* TiBN2 (space group #15): DFT-r2SCAN formation energy -1.1 eV per atom